DFT results

With PBEsol, we obtain for monoclinic Y2TaNbO8 (yttrium tantalum niobium oxide) [P2] (superlattice, 1/1 stacking) an avg. distance from Nb to its 4 NNs of 1.915 Å and an avg. distance from Ta to its 4 NNs of 1.927 Å.